{"compound": "a-HfO2 (6.7 OH/nm²)", "system": "reaction [C4H4N]* + Hf(NMe2)4 → NMe2* + [C4H4N]Hf(NMe2)3 (Hf(NMe2)4 = tetrakis(dimethylamido)hafnium) at a full inhibitor layer of pyrrole (bound by pyrrole + OH* → C4H4N* + H2O; 3.3 per nm²), less one molecule per cell,, 1.19 nm² surface unit cell, gas-phase pressure of 10 Pa", "method": "transition-state theory on rev-vdW-DF2//r2SCAN+rVV10", "remark": "not checked against measurements; from a constrained structure, not a true saddle; one patch of a glass that a learned potential made; the products lie above the transition state; with estimated vibrations", "log10(k/s⁻¹) from the adsorbed state at 250 °C": 2.6}
{"compound": "bare Ir(111)", "system": "reaction Hf(NMe2)4 → C8H23HfN4* + H* (by C-H scission; Hf(NMe2)4 = tetrakis(dimethylamido)hafnium) at a full inhibitor layer of (dimethylamino)trimethylsilane (bound by SiMe3(NMe2) → SiC5H14N* + ½ H2; 1.9 per nm²), 1.59 nm² cell, gas at 10 Pa", "method": "transition-state theory on r2SCAN+rVV10", "remark": "not checked against measurements; assumes that the H is carried off; with estimated vibrations", "log10 of net reaction events per site per second at 150 °C, disregarding competing reactions": -9.8, "log10 of net reaction events per site per second at 250 °C, disregarding competing reactions": -9.4, "log10 of net reaction events per site per second at 350 °C, disregarding competing reactions": -9.1}